Formula, Case, Method, Remark, Result
a-InZnO (In:Zn = 1:5), "In atom (neighbours O at 2.12, 2.12, 2.21, 2.22, 2.30 and 2.33 Å; nearest metal Zn at 2.97 Å; 4.78 Å from the defect) at an O vacancy with one H 2.1 Å away (charge 0; as H on metal; the missing O was bonded to 4 Zn; the metals nearest to the vacant site are Zn at 1.9 Å, Zn at 2.0 Å, Zn at 2.1 Å, Zn at 2.4 Å and Zn at 2.7 Å)", DFT-r2SCAN, a learned potential made the glass; it may ionize in a larger cell; this form is never the stable one in HSE06, net s spin on the atom (in its PAW sphere) 0.005 electrons; net p spin on the atom (in its PAW sphere) 0.000 electrons; net d spin on the atom (in its PAW sphere) 0.000 electrons
amorphous 5:1:6 indium-gallium-zinc oxide, "O atom (neighbours Zn at 2.00 Å (which has 4 O), In at 2.11 Å (5 O), In at 2.17 Å (5 O), In at 2.26 Å (4 O); 2.55 Å from the defect) at an O vacancy with one H 2.4 Å away (charge 0; as H on metal; the missing O was bonded to 2 In and 2 Zn; the metals nearest to the vacant site are In at 1.8 Å, In at 2.0 Å, In at 2.5 Å, Zn at 2.5 Å and Zn at 2.8 Å)", LAK on r2SCAN geometries, a learned potential made the glass; it may ionize in a larger cell; this form is never the stable one in HSE06, net s spin on the atom (in its PAW sphere) 0.005 electrons; net p spin on the atom (in its PAW sphere) 0.046 electrons
amorphous 3:1:1 indium-gallium-zinc oxide, "Zn atom (neighbours O at 1.93, 1.96 and 2.03 Å; H at 1.75 Å; nearest metal Ga at 2.89 Å; 1.75 Å from the defect) at an O vacancy with one H 2.2 Å away (charge 0; as H on metal; the missing O was bonded to 2 In and 1 Ga; the metals nearest to the vacant site are In at 1.7 Å, Ga at 1.9 Å, In at 2.9 Å, Zn at 3.2 Å and In at 3.4 Å)", HSE06 on r2SCAN geometries, a learned potential made the glass; it may ionize in a larger cell; this form is never the stable one in HSE06, net s spin on the atom (in its PAW sphere) 0.013 electrons; net p spin on the atom (in its PAW sphere) 0.020 electrons; net d spin on the atom (in its PAW sphere) 0.008 electrons
amorphous 2:1:3 indium-gallium-zinc oxide, "In atom (neighbours O at 2.09, 2.20, 2.24, 2.27 and 2.31 Å; nearest metal Zn at 2.96 Å; 1.83 Å from the defect) at an O vacancy with one H 2.1 Å away (charge 0; as H on metal; the missing O was bonded to 2 In, 1 Ga and 1 Zn; the metals nearest to the vacant site are In at 1.7 Å, In at 1.8 Å, Ga at 2.5 Å, Zn at 2.6 Å and Zn at 3.2 Å)", HSE06 on r2SCAN geometries, a learned potential made the glass; this form is never the stable one in HSE06, net s spin on the atom (in its PAW sphere) 0.056 electrons; net p spin on the atom (in its PAW sphere) 0.049 electrons; net d spin on the atom (in its PAW sphere) 0.017 electrons